Simulation summary

| Formula | Space group | Theory | Remark | Energy of mixing from NaAgCl2 and LiAgCl2 in the Pmmn structure [meV/atom] |
|---|---|---|---|---|
| NaLiAg2Cl4 | Pmm2 | WC | doubtful: it includes the strain energy of another functional's geometry | 10.26 |